Crystal & System & Theory & Remark & In 1s binding energy shift in the initial-state approximation, relative to the In mean in the pristine film [eV] & Initial-state In 1s core-level binding energy shift relative to the same atom in the defect-free structure [eV] \\
\hline
a-InGaZnO4 & In atom (bonded to 6 O; 3.93 Å from the defect) at an O vacancy (charge +2; the missing O was bonded to 2 In and 1 Ga; nearest metals In at 2.3 Å, In at 2.5 Å, Ga at 3.0 Å, In at 3.2 Å and Ga at 3.4 Å) & r²SCAN & not checked against measurements; a learned potential made the glass; without the cell's charged background, about 0.2 eV higher per unit of positive charge; with the core hole its sign may differ & -0.20 & 0.28 \\